* an O vacancy with added 2 H near the interface of amorphous La2O3 on amorphous HfO2, 0.5 Å into the amorphous HfO2 from interface 1: TASK (remark: one site in one model; the glass itself may hold the carrier; the same calculation in HSE06 missed its lab check) defect level (0/-2) above EV of a-La2O3 3.87 eV